Formula & Symmetry & System & Theory & Remark & Result \\
\hline
Ga$_{8}$Al$_{7}$PbAs$_{16}$ & Fmm2 & (010) face & r²SCAN & may be polar & γ$_{surf}$ 0.68 J m-2 \\
GeSiS$_{4}$ & I$\bar{4}$ & - & HSE & - & theoretical band-gap energy 3.58 eV \\
Li$_{3}$Cu$_{3}$Zn$_{2}$Al$_{6}$SeS$_{13}$ & P2 & P$_{S}$ & the study of a defect (r2SCAN, against HSE06's band edges, with one trapped carrier's self-interaction removed) & - & defect formation energy at mid-gap under the most favorable growth conditions 0.18 eV \\
Zr$_{3}$Se & P4$_{2}$/n & - & r²SCAN & - & ρ$_{calc}$ 7.10 g/cm^3; energy relative to the most stable decomposition products 5 meV per atom; atomisation energy per atom 5.69 eV per atom; DOS(E$_{F}$) 0.66 per eV per atom \\